Relaxed structures from a DFT study of these cases:
- Fe on Ga's site with added H near the interface of Al2O3 on GaN(0001)
- Fe on Ga's site near the interface of Al2O3 on GaN(0001)

They can include metastable forms and reference structures, such as a clean host or a free molecule. Learned potentials proposed many of the starting structures, and made any amorphous part.

A periodic cell (Al52FeGa74H4N75O79, charge -2, net moment 3 μB), relaxed in HSE06:
285
Lattice="11.4785 0 0 -0.4415 11.47 0 -0.3313 -0.3754 23.6772" pbc="T T T"
N 7.864 5.503 0.028
N 0.794 10.092 0.023
N 8.743 2.461 0.104
N 2.527 4.01 0.068
N 10.958 4.791 0.117
N 6.963 8.559 0.141
N 6.541 0.177 0.222
N 0.337 1.693 0.183
N 4.75 6.271 0.16
N 1.685 7.067 0.244
N 3.907 9.37 0.18
N 10.048 7.838 0.279
N 9.157 10.893 0.272
Ga 5.162 1.489 0.67
Ga 2.159 2.199 0.699
Ga 7.357 3.744 0.674
Ga 4.312 4.474 0.75
Ga 2.544 10.633 0.741
Ga 8.301 0.736 0.849
Ga 10.477 3.014 0.771
Ga 1.227 5.248 0.802
Ga 9.58 6.009 0.801
Ga 6.557 6.755 0.771
Ga 3.481 7.578 0.818
Ga 0.345 8.363 0.832
Ga 5.671 9.835 0.826
Ga 10.969 11.343 0.797
Ga 8.686 9.087 0.881
N 5.188 1.451 2.651
N 2.114 2.211 2.66
N 10.501 2.981 2.714
N 7.396 3.737 2.666
N 4.308 4.497 2.705
N 1.229 5.27 2.737
N 9.613 6.022 2.745
N 6.532 6.794 2.725
N 3.439 7.568 2.747
N 2.541 10.629 2.698
N 10.955 11.381 2.732
N 8.288 0.699 2.77
N 0.355 8.338 2.76
N 8.723 9.096 2.796
N 5.652 9.862 2.755
Ga 3.433 0.945 3.339
Ga 5.641 3.222 3.334
Ga 6.508 0.193 3.37
Ga 0.356 1.706 3.357
Ga 8.728 2.491 3.373
Ga 2.55 3.982 3.363
Ga 10.943 4.757 3.391
Ga 7.842 5.506 3.363
Ga 4.763 6.28 3.362
Ga 1.674 7.051 3.397
Ga 10.061 7.81 3.394
Ga 6.959 8.575 3.408
Ga 3.871 9.363 3.371
Ga 0.797 10.118 3.41
Ga 9.18 10.889 3.397
N 6.517 0.186 5.316
N 3.428 0.949 5.286
N 0.351 1.707 5.303
N 8.741 2.474 5.326
N 5.646 3.23 5.291
N 2.543 3.989 5.317
N 10.944 4.757 5.34
N 7.85 5.52 5.311
N 4.761 6.293 5.312
N 1.669 7.045 5.335
N 10.061 7.812 5.333
N 6.969 8.59 5.346
N 3.873 9.355 5.311
N 0.786 10.11 5.344
N 9.179 10.883 5.333
Ga 4.316 4.503 5.931
Ga 11.387 -0.072 5.997
Ga 8.29 0.682 5.967
Ga 5.184 1.452 5.953
Ga 2.106 2.203 5.975
Ga 10.513 2.968 5.983
Ga 7.408 3.741 5.954
Ga 1.228 5.267 5.995
Ga 9.613 6.032 5.973
Ga 6.532 6.799 5.954
Ga 3.431 7.573 5.956
Ga 0.346 8.323 6.012
Ga 8.751 9.097 5.978
Ga 5.633 9.872 5.964
Ga 2.554 10.637 5.979
N 11.353 -0.024 7.909
N 8.28 0.676 7.918
N 5.184 1.471 7.898
N 2.101 2.203 7.936
N 10.513 2.975 7.942
N 7.411 3.745 7.904
N 4.315 4.517 7.877
N 9.592 6.016 7.921
N 6.54 6.817 7.9
N 3.427 7.577 7.906
N 0.328 8.231 7.928
N 8.768 9.095 7.928
N 5.644 9.879 7.91
N 2.609 10.666 7.884
N 1.225 5.245 7.965
Ga 6.506 0.207 8.549
Ga 8.739 2.456 8.532
Ga 5.637 3.241 8.506
Ga 2.572 3.972 8.544
Ga 4.765 6.308 8.489
Ga 6.986 8.622 8.513
Ga 3.852 9.382 8.531
Ga 3.427 0.925 8.577
Ga 0.343 1.672 8.617
Ga 10.905 4.759 8.575
Ga 7.84 5.529 8.557
Ga 1.668 7.056 8.572
Ga 10.076 7.787 8.58
Fe 0.788 10.095 8.627
Ga 9.211 10.893 8.566
N 5.63 3.256 10.438
N 4.783 6.32 10.418
N 6.485 0.251 10.504
N 3.399 0.921 10.547
N 8.739 2.458 10.476
N 2.601 3.97 10.514
N 7.81 5.532 10.525
N 10.067 7.746 10.549
N 6.993 8.667 10.451
N 3.856 9.377 10.484
N 9.218 10.888 10.526
N 0.343 1.634 10.632
N 10.874 4.743 10.56
N 1.699 7.018 10.573
N 0.803 9.994 10.69
Ga 7.391 3.718 11.048
Ga 1.223 5.211 11.001
Ga 5.63 9.923 11.048
Ga 10.476 2.925 11.131
Ga 4.374 4.558 11.069
Ga 6.513 6.875 11.062
Ga 3.485 7.59 11.076
Ga 8.783 9.111 11.08
Ga 8.284 0.67 11.156
Ga 5.141 1.52 11.165
Ga 2.119 2.205 11.197
Ga 2.524 10.603 11.213
Ga 9.533 6.02 11.265
Ga 0.343 8.235 11.263
Ga -0.5 11.256 11.298
H 8.312 0.652 12.699
O 1.089 5.026 12.843
O 6.589 7.387 12.835
O 4.804 1.937 12.947
O 7.314 3.378 12.881
O 4.755 4.774 12.93
O 3.888 7.51 12.887
O 9.077 8.973 12.926
O 5.345 9.99 12.877
O 1.838 2.457 13.054
O 10.391 3.001 13.088
O 9.025 6.139 13.143
O -0.277 10.744 13.143
O 2.567 10.858 13.127
O 0.213 7.854 13.198
Al 5.599 3.308 13.741
Al 8.148 7.68 13.653
Al 0.508 3.58 13.78
Al 5.302 8.376 13.795
Al 8.723 2.903 13.88
Al 4.024 6.076 13.913
Al 0.826 6.374 13.94
Al 4.181 10.879 13.931
Al 10.573 9.22 14.06
Al 1.129 11.152 14.312
Al 2.832 2.411 14.539
O 8.646 1.333 14.755
O -0.305 5.245 14.834
O 2.423 6.202 14.761
Al 9.326 5.741 14.912
O 6.97 8.617 14.854
O 5.516 0.466 15.016
O 4.115 3.589 15.016
O 4.263 9.412 14.975
O 5.082 6.858 15.06
O 9.626 7.624 15.116
O 0.418 0.799 15.186
O 6.642 2.976 15.232
O 8.962 4.021 15.182
O 9.444 10.248 15.231
O 3.021 0.781 15.267
O 0.718 9.647 15.252
Al 10.146 0.505 15.355
O 1.34 3.163 15.364
Al 7.01 1.172 15.583
O 7.519 5.937 15.68
Al 7.964 9.634 15.938
Al 6.498 7.322 16.119
Al 7.457 4.217 16.294
Al 4.481 0.846 16.501
Al 2.415 6.485 16.508
O 7.241 11.085 16.543
Al 0.619 1.971 16.634
Al -0.17 5.056 16.627
Al 4.347 3.956 16.74
Al 4.065 9.153 16.659
O 10.318 1.438 16.834
O 2.577 8.214 16.845
O 0.75 6.468 16.919
Al 0.975 9.112 16.895
O 9.725 5.825 16.968
Al 9.612 7.609 17.019
O 7.965 8.278 17.088
O 6.142 1.43 17.201
O 3.818 2.371 17.317
O 5.323 8.052 17.348
O 5.922 4.511 17.386
O 3.238 5.22 17.415
O 10.771 8.89 17.442
O -0.032 3.546 17.508
O 3.971 10.749 17.455
O 8.505 3.817 17.775
Al 9.565 2.459 18.019
Al 7.145 0.358 18.063
O 1.478 1.396 18.126
O 1.552 9.862 18.475
O 8.492 1.181 18.741
Al 9.063 5.356 18.695
Al 3.324 2.336 19.011
O 9.696 7.223 19.003
Al 5.067 7.683 19.064
Al 10.265 9.297 19.123
Al 1.522 -0.015 19.207
Al 5.896 4.647 19.213
O 5.902 10.794 19.241
O 2.134 3.684 19.342
O 8.674 10.12 19.344
O -0.64 11.015 19.314
Al 0.309 3.463 19.379
O 10.712 4.961 19.437
Al 2.929 5.326 19.371
O 4.649 6.017 19.416
O 3.74 8.815 19.41
Al 4.083 10.653 19.35
O 10.553 2.197 19.501
O 1.678 6.648 19.462
O 3.391 0.605 19.588
Al 1.939 8.451 19.649
Al 9.852 0.5 19.672
O 4.816 3.283 19.686
O 7.542 5.21 19.704
Al -0.195 6.665 19.807
O 6.491 8.102 19.934
Al 7.109 9.691 19.864
O 0.115 8.499 20.074
O 1.58 -0.278 21.126
O 6.738 2.109 21.335
O 0.537 3.631 21.299
O 3.052 5.135 21.293
O 3.971 10.623 21.308
O 9.308 0.629 21.4
O 3.394 2.287 21.522
O 5.81 4.787 21.519
O 10.778 6.318 21.544
O 2.039 8.661 21.461
Al 5.246 2.953 21.572
O 8.967 3.862 21.576
O 7.241 9.76 21.628
Al 3.16 0.457 21.675
Al 7.608 5.137 21.66
O 8.021 6.928 21.716
O 4.824 7.648 21.731
O 10.023 9.265 21.72
Al 0.476 9.598 21.764
Al 8.348 2.141 21.901
Al 2.234 3.648 21.864
Al 10.61 4.522 21.919
Al 6.629 8.072 21.891
Al 4.478 5.901 21.983
Al 3.662 9.01 22.01
Al 9.629 7.528 22.136
Al 8.764 10.479 22.137
H -0.018 1.297 22.841
H 6.247 -0.23 22.881
H 1.349 6.718 22.904
N 3.095 0.516 23.637
N 5.259 2.873 23.634

A periodic cell (Al52FeGa74H5N75O79, charge -4), relaxed in r2SCAN:
286
Lattice="11.4785 0 0 -0.4415 11.47 0 -0.3313 -0.3754 23.6772" pbc="T T T"
N 7.868 5.503 0.015
N 0.794 10.091 0.003
N 8.742 2.464 0.086
N 2.529 4.014 0.064
N 10.959 4.796 0.114
N 6.964 8.556 0.128
N 6.542 0.179 0.202
N 0.337 1.698 0.159
N 4.752 6.269 0.151
N 1.689 7.065 0.228
N 3.911 9.37 0.174
N 10.049 7.838 0.267
N 9.155 10.892 0.264
Ga 5.163 1.491 0.661
Ga 2.159 2.199 0.69
Ga 7.359 3.745 0.675
Ga 2.545 10.635 0.733
Ga 8.299 0.74 0.84
Ga 10.476 3.016 0.762
Ga 4.315 4.473 0.75
Ga 1.229 5.252 0.807
Ga 9.58 6.013 0.807
Ga 6.559 6.754 0.772
Ga 3.481 7.576 0.816
Ga 0.347 8.361 0.819
Ga 5.676 9.837 0.82
Ga 10.97 11.348 0.78
Ga 8.687 9.084 0.879
N 5.19 1.454 2.638
N 2.115 2.217 2.645
N 10.498 2.986 2.702
N 7.396 3.739 2.664
N 4.311 4.498 2.702
N 1.227 5.277 2.739
N 9.614 6.027 2.748
N 6.531 6.794 2.723
N 3.436 7.567 2.742
N 0.354 8.336 2.742
N 5.656 9.864 2.746
N 2.545 10.633 2.681
N 10.951 11.386 2.711
N 8.283 0.705 2.757
N 8.724 9.091 2.79
Ga 3.434 0.95 3.33
Ga 0.356 1.712 3.343
Ga 5.642 3.221 3.34
Ga 6.506 0.196 3.371
Ga 8.73 2.493 3.377
Ga 2.549 3.986 3.364
Ga 10.943 4.756 3.399
Ga 7.844 5.507 3.371
Ga 4.762 6.281 3.366
Ga 1.669 7.06 3.41
Ga 10.069 7.815 3.407
Ga 6.959 8.576 3.411
Ga 3.872 9.364 3.365
Ga 0.796 10.118 3.384
Ga 9.174 10.89 3.381
N 6.513 0.186 5.315
N 3.427 0.954 5.269
N 0.355 1.714 5.278
N 8.747 2.472 5.328
N 5.648 3.226 5.297
N 2.543 4 5.315
N 10.946 4.754 5.347
N 7.855 5.521 5.319
N 4.761 6.293 5.314
N 1.658 7.063 5.347
N 10.075 7.819 5.345
N 6.966 8.589 5.346
N 3.875 9.351 5.297
N 0.784 10.115 5.298
N 9.162 10.877 5.306
Ga 4.316 4.502 5.937
Ga 11.386 -0.078 5.951
Ga 8.29 0.679 5.968
Ga 5.173 1.446 5.967
Ga 2.105 2.207 5.968
Ga 10.525 2.958 6.002
Ga 7.413 3.737 5.964
Ga 1.228 5.281 6.004
Ga 9.623 6.039 5.984
Ga 6.531 6.798 5.96
Ga 3.426 7.577 5.962
Ga 8.751 9.096 5.979
Ga 5.626 9.872 5.968
Ga 2.536 10.635 5.957
Ga 0.355 8.373 6.067
N 11.344 -0.077 7.82
N 2.559 10.624 7.838
N 8.281 0.667 7.92
N 5.16 1.453 7.911
N 2.108 2.224 7.915
N 7.417 3.738 7.915
N 4.319 4.514 7.883
N 9.611 6.029 7.932
N 6.538 6.812 7.906
N 3.425 7.568 7.91
N 8.755 9.08 7.926
N 5.628 9.876 7.915
N 10.538 2.947 7.96
N 1.223 5.275 7.973
N 0.355 8.371 7.985
Ga 6.499 0.206 8.55
Ga 8.758 2.444 8.534
Ga 5.631 3.222 8.509
Ga 2.564 3.979 8.536
Ga 4.76 6.306 8.492
Ga 6.978 8.621 8.513
Ga 3.813 9.382 8.52
Ga 9.232 10.873 8.537
Ga 3.352 0.871 8.591
Ga 0.401 1.558 8.633
Ga 10.913 4.743 8.574
Ga 7.852 5.531 8.555
Ga 1.643 7.117 8.583
Ga 10.117 7.821 8.586
Fe 0.822 10.324 8.861
H 1.59 0.209 9.411
N 5.637 3.257 10.449
N 4.779 6.322 10.424
N 6.502 0.249 10.513
N 8.736 2.453 10.486
N 2.605 3.957 10.515
N 7.81 5.53 10.529
N 6.997 8.664 10.456
N 3.858 9.377 10.484
N 9.238 10.882 10.511
N 3.447 0.931 10.585
N 10.872 4.743 10.569
N 1.701 6.995 10.587
N 10.066 7.734 10.562
N 0.325 1.656 10.681
N 0.816 9.917 10.781
Ga 7.396 3.717 11.047
Ga 1.227 5.194 10.998
Ga 5.631 9.922 11.039
Ga 10.47 2.932 11.137
Ga 4.372 4.557 11.062
Ga 6.512 6.873 11.058
Ga 3.476 7.593 11.079
Ga 8.794 9.111 11.072
Ga 8.304 0.655 11.155
Ga 5.165 1.523 11.184
Ga 2.124 2.191 11.198
Ga 2.524 10.611 11.203
Ga 9.532 6.014 11.262
Ga 0.341 8.185 11.293
Ga -0.476 11.254 11.287
H 8.334 0.619 12.695
O 6.577 7.375 12.841
O 7.321 3.387 12.893
O 4.764 4.779 12.928
O 1.097 5.01 12.851
O 3.877 7.508 12.898
O 9.065 8.975 12.931
O 5.355 9.985 12.878
O 4.82 1.939 12.98
O 1.849 2.446 13.066
O 10.39 3 13.111
O 2.571 10.872 13.144
O 9.013 6.129 13.152
O 0.191 7.834 13.247
O -0.299 10.746 13.156
Al 8.139 7.676 13.648
Al 5.611 3.326 13.744
Al 0.515 3.561 13.778
Al 5.294 8.369 13.791
Al 8.732 2.904 13.883
Al 4.014 6.064 13.917
Al 0.822 6.355 13.947
Al 4.19 10.876 13.923
Al 10.565 9.216 14.056
Al 1.126 11.163 14.298
Al 2.847 2.423 14.543
O 8.634 1.333 14.76
O -0.316 5.241 14.842
O 2.415 6.193 14.773
Al 9.321 5.737 14.914
O 6.959 8.611 14.861
O 5.511 0.455 15.029
O 4.115 3.619 15.02
O 4.257 9.406 14.972
O 5.072 6.843 15.07
O 9.613 7.622 15.125
O 0.411 0.818 15.164
O 6.628 2.977 15.248
O 8.96 4.012 15.199
O 9.437 10.241 15.242
Al 10.143 0.5 15.338
O 3.013 0.803 15.294
O 0.725 9.671 15.259
O 1.349 3.176 15.377
Al 7.001 1.173 15.589
O 7.512 5.929 15.683
Al 7.952 9.632 15.946
Al 6.489 7.312 16.123
Al 7.453 4.212 16.306
Al 4.469 0.85 16.509
Al 2.406 6.483 16.516
Al 0.619 1.963 16.622
Al -0.18 5.04 16.629
O 7.227 11.082 16.552
Al 4.35 3.968 16.744
Al 4.058 9.153 16.656
O 10.313 1.41 16.834
O 2.566 8.213 16.848
Al 0.978 9.141 16.898
O 9.719 5.826 16.973
O 0.749 6.438 16.953
Al 9.61 7.612 17.018
O 7.958 8.274 17.099
O 6.134 1.437 17.214
O 3.818 2.385 17.323
O 5.318 8.054 17.344
O 5.925 4.519 17.396
O 3.244 5.228 17.421
O 10.776 8.89 17.439
O -0.064 3.523 17.503
O 3.967 10.748 17.453
O 8.503 3.811 17.782
Al 9.58 2.46 18.01
Al 7.145 0.367 18.071
O 1.472 1.382 18.105
O 1.562 9.873 18.475
O 8.493 1.193 18.741
Al 9.063 5.36 18.694
Al 3.339 2.345 19.023
O 9.697 7.237 19.008
Al 5.069 7.68 19.059
Al 10.256 9.286 19.126
Al 1.52 -0.01 19.203
Al 5.902 4.653 19.227
O 5.901 10.796 19.242
O 2.13 3.686 19.316
O 8.666 10.123 19.308
Al 4.084 10.655 19.349
O -0.641 11.007 19.307
Al 0.309 3.464 19.381
O 10.719 4.967 19.418
Al 2.93 5.326 19.368
O 4.65 6.018 19.415
O 3.745 8.815 19.396
O 10.562 2.19 19.503
O 1.688 6.649 19.464
O 3.397 0.61 19.576
Al 1.948 8.453 19.644
Al 9.854 0.496 19.663
O 4.822 3.284 19.683
O 7.548 5.224 19.7
Al -0.185 6.666 19.8
Al 7.11 9.686 19.849
O 6.502 8.093 19.916
O 0.126 8.499 20.062
O 1.582 -0.275 21.112
O 6.743 2.102 21.306
O 0.538 3.638 21.289
O 3.053 5.13 21.282
O 3.975 10.623 21.297
O 9.307 0.624 21.386
O 3.386 2.291 21.5
O 5.816 4.789 21.5
O 10.786 6.318 21.534
O 2.048 8.665 21.453
Al 5.252 2.947 21.571
O 8.974 3.864 21.557
O 7.24 9.761 21.612
Al 3.162 0.461 21.672
Al 7.615 5.142 21.662
O 8.026 6.931 21.702
O 4.826 7.648 21.712
O 10.015 9.266 21.688
Al 0.477 9.598 21.756
Al 8.353 2.14 21.886
Al 2.231 3.65 21.872
Al 10.613 4.525 21.926
Al 6.632 8.072 21.886
Al 4.479 5.902 21.979
Al 3.669 9.011 22.012
Al 9.633 7.529 22.128
Al 8.761 10.48 22.135
H -0.017 1.304 22.814
H 6.247 -0.227 22.859
H 1.357 6.709 22.884
N 3.097 0.516 23.618
N 5.261 2.875 23.611

A periodic cell (Al52FeGa74H5N75O79, charge -2), relaxed in r2SCAN:
286
Lattice="11.4785 0 0 -0.4415 11.47 0 -0.3313 -0.3754 23.6772" pbc="T T T"
N 7.865 5.502 0.029
N 0.792 10.091 0.014
N 8.74 2.462 0.094
N 2.527 4.014 0.071
N 10.956 4.793 0.112
N 6.964 8.556 0.135
N 6.54 0.177 0.209
N 0.335 1.696 0.166
N 4.751 6.269 0.158
N 1.687 7.065 0.232
N 3.909 9.368 0.177
N 10.047 7.836 0.273
N 9.152 10.891 0.267
Ga 5.162 1.489 0.668
Ga 2.158 2.2 0.692
Ga 7.358 3.743 0.677
Ga 2.546 10.632 0.733
Ga 8.298 0.738 0.841
Ga 10.475 3.016 0.763
Ga 4.313 4.474 0.753
Ga 1.225 5.25 0.805
Ga 9.58 6.01 0.806
Ga 6.557 6.755 0.774
Ga 3.481 7.576 0.815
Ga 0.344 8.359 0.822
Ga 5.674 9.834 0.82
Ga 10.965 11.345 0.782
Ga 8.686 9.082 0.879
N 5.191 1.451 2.643
N 2.116 2.215 2.645
N 10.5 2.985 2.701
N 7.397 3.737 2.666
N 4.31 4.496 2.705
N 1.227 5.274 2.736
N 9.616 6.023 2.747
N 6.532 6.792 2.724
N 3.436 7.565 2.74
N 0.355 8.334 2.742
N 5.656 9.863 2.745
N 2.545 10.63 2.681
N 10.952 11.384 2.71
N 8.284 0.703 2.757
N 8.725 9.089 2.789
Ga 3.433 0.948 3.33
Ga 0.357 1.71 3.343
Ga 5.642 3.22 3.34
Ga 6.508 0.193 3.37
Ga 8.731 2.491 3.374
Ga 2.548 3.985 3.364
Ga 10.944 4.755 3.398
Ga 7.845 5.507 3.369
Ga 4.762 6.28 3.365
Ga 1.669 7.057 3.408
Ga 10.069 7.813 3.404
Ga 6.959 8.576 3.41
Ga 3.873 9.361 3.363
Ga 0.796 10.117 3.385
Ga 9.175 10.888 3.381
N 6.513 0.187 5.31
N 3.426 0.954 5.265
N 0.355 1.713 5.274
N 8.747 2.474 5.321
N 5.648 3.226 5.292
N 2.543 4 5.31
N 10.946 4.754 5.342
N 7.855 5.521 5.312
N 4.761 6.293 5.308
N 1.659 7.061 5.341
N 10.074 7.819 5.338
N 6.965 8.589 5.341
N 3.874 9.352 5.291
N 0.784 10.115 5.295
N 9.165 10.879 5.303
Ga 4.316 4.502 5.933
Ga 11.388 -0.079 5.953
Ga 8.292 0.679 5.964
Ga 5.173 1.445 5.965
Ga 2.105 2.206 5.967
Ga 10.525 2.957 6
Ga 7.413 3.738 5.96
Ga 1.228 5.28 6.003
Ga 9.623 6.039 5.981
Ga 6.532 6.799 5.956
Ga 3.426 7.577 5.958
Ga 8.752 9.096 5.975
Ga 5.625 9.872 5.964
Ga 2.535 10.634 5.957
Ga 0.355 8.371 6.062
N 11.356 -0.081 7.826
N 2.557 10.624 7.838
N 8.286 0.667 7.91
N 5.164 1.453 7.903
N 2.109 2.224 7.909
N 7.419 3.738 7.904
N 4.321 4.514 7.874
N 9.613 6.029 7.924
N 6.541 6.811 7.896
N 3.428 7.568 7.901
N 8.757 9.081 7.918
N 5.629 9.876 7.906
N 10.539 2.948 7.952
N 1.225 5.275 7.967
N 0.357 8.37 7.977
Ga 6.503 0.205 8.545
Ga 8.759 2.446 8.531
Ga 5.633 3.223 8.504
Ga 2.567 3.98 8.534
Ga 4.763 6.306 8.487
Ga 6.98 8.62 8.509
Ga 3.815 9.381 8.519
Ga 9.234 10.872 8.537
Ga 3.356 0.875 8.591
Ga 0.402 1.563 8.633
Ga 10.914 4.745 8.571
Ga 7.853 5.531 8.551
Ga 1.647 7.118 8.58
Ga 10.118 7.823 8.583
Fe 0.829 10.321 8.855
H 1.594 0.203 9.407
N 5.64 3.26 10.437
N 4.781 6.323 10.415
N 6.999 8.664 10.447
N 6.506 0.248 10.502
N 8.738 2.456 10.477
N 2.605 3.961 10.508
N 7.811 5.531 10.519
N 3.859 9.379 10.477
N 9.239 10.886 10.505
N 3.448 0.936 10.577
N 10.874 4.746 10.559
N 1.703 6.999 10.577
N 10.067 7.737 10.552
N 0.33 1.66 10.672
N 0.817 9.922 10.771
Ga 7.397 3.719 11.044
Ga 1.229 5.198 10.995
Ga 5.635 9.922 11.036
Ga 10.471 2.934 11.134
Ga 4.375 4.557 11.057
Ga 6.513 6.873 11.056
Ga 3.48 7.594 11.075
Ga 8.795 9.113 11.071
Ga 8.305 0.659 11.153
Ga 5.172 1.523 11.175
Ga 2.129 2.195 11.203
Ga 2.528 10.615 11.204
Ga 9.532 6.017 11.255
Ga 0.341 8.188 11.286
Ga -0.476 11.258 11.289
H 8.341 0.63 12.693
O 1.096 5.019 12.843
O 6.583 7.376 12.834
O 7.326 3.395 12.886
O 4.761 4.775 12.916
O 3.879 7.504 12.89
O 9.072 8.977 12.923
O 5.357 9.984 12.87
O 4.843 1.929 12.965
O 1.849 2.457 13.067
O 10.389 3.008 13.098
O 9.022 6.131 13.137
O 2.574 10.873 13.135
O 0.198 7.84 13.229
O -0.291 10.756 13.151
Al 8.145 7.679 13.645
Al 5.613 3.322 13.736
Al 0.509 3.575 13.778
Al 5.297 8.368 13.787
Al 8.732 2.903 13.882
Al 4.016 6.061 13.913
Al 0.826 6.363 13.943
Al 4.196 10.878 13.916
Al 10.57 9.224 14.053
Al 1.132 11.168 14.302
Al 2.83 2.431 14.556
O 8.64 1.333 14.761
O -0.312 5.244 14.835
O 2.417 6.195 14.771
Al 9.324 5.735 14.902
O 6.963 8.611 14.856
O 5.514 0.455 15.026
O 4.111 3.622 15.011
O 4.258 9.407 14.965
O 5.076 6.842 15.063
O 9.618 7.617 15.117
O 0.412 0.815 15.178
O 6.632 2.979 15.241
O 8.968 4.012 15.197
O 9.44 10.239 15.24
O 3.01 0.803 15.287
O 0.727 9.668 15.255
Al 10.143 0.499 15.351
O 1.335 3.181 15.381
Al 7.004 1.174 15.586
O 7.519 5.93 15.675
Al 7.952 9.634 15.944
Al 6.491 7.311 16.117
Al 7.458 4.214 16.3
Al 4.473 0.848 16.501
Al 2.409 6.483 16.515
Al 0.614 1.967 16.634
Al -0.177 5.039 16.624
Al 4.06 9.153 16.65
O 7.232 11.085 16.556
Al 4.351 3.971 16.735
O 10.314 1.409 16.85
O 2.569 8.214 16.853
Al 0.981 9.139 16.896
O 9.724 5.824 16.983
O 0.751 6.436 16.951
Al 9.612 7.61 17.009
O 7.962 8.275 17.098
O 6.132 1.439 17.21
O 3.815 2.386 17.307
O 5.317 8.052 17.344
O 5.925 4.524 17.389
O 3.244 5.226 17.427
O 10.78 8.884 17.441
O -0.062 3.53 17.516
O 3.963 10.748 17.455
O 8.498 3.812 17.786
Al 9.569 2.458 18.022
Al 7.139 0.369 18.072
O 1.485 1.4 18.128
O 1.561 9.872 18.483
Al 9.06 5.359 18.699
O 8.484 1.19 18.756
Al 3.311 2.337 18.994
O 9.696 7.235 19.022
Al 5.067 7.679 19.058
Al 10.257 9.284 19.122
Al 1.518 -0.012 19.212
Al 5.895 4.645 19.213
O 5.897 10.795 19.245
O 2.126 3.687 19.338
O 8.67 10.121 19.335
Al 4.081 10.655 19.348
O -0.64 11.008 19.312
Al 0.303 3.461 19.387
Al 2.927 5.326 19.37
O 4.649 6.017 19.429
O 3.744 8.813 19.417
O 10.555 2.189 19.514
O 10.706 4.959 19.456
O 1.681 6.648 19.473
O 3.394 0.611 19.595
Al 1.944 8.452 19.649
Al 9.85 0.493 19.668
O 4.809 3.282 19.684
O 7.538 5.215 19.709
Al -0.19 6.666 19.809
O 6.496 8.091 19.926
Al 7.104 9.685 19.852
O 0.121 8.505 20.077
O 1.576 -0.27 21.13
O 6.731 2.094 21.329
O 0.536 3.622 21.307
O 3.046 5.136 21.297
O 3.975 10.626 21.312
O 9.31 0.625 21.4
O 3.394 2.292 21.534
O 5.809 4.781 21.524
O 2.043 8.663 21.464
Al 5.241 2.947 21.566
O 8.964 3.86 21.572
O 10.79 6.322 21.551
O 7.233 9.76 21.62
Al 3.163 0.462 21.673
Al 7.606 5.136 21.658
O 8.022 6.925 21.715
O 4.827 7.647 21.731
O 10.015 9.265 21.714
Al 0.473 9.596 21.756
Al 8.346 2.136 21.89
Al 2.232 3.65 21.871
Al 10.609 4.524 21.913
Al 6.63 8.07 21.884
Al 4.477 5.901 21.979
Al 3.666 9.01 22.008
Al 9.63 7.528 22.13
Al 8.755 10.477 22.134
H -0.018 1.304 22.822
H 6.243 -0.228 22.866
H 1.353 6.71 22.89
N 3.094 0.516 23.632
N 5.26 2.873 23.633
